Computed values

We ran PET-OMAD-S (machine-learned potential) on LuScIn4S8 (C2/m) (-3% biaxial strain in the (010) plane) (remark: without LO-TO splitting) and found that its highest optical phonon frequency at Γ is 300 cm⁻¹.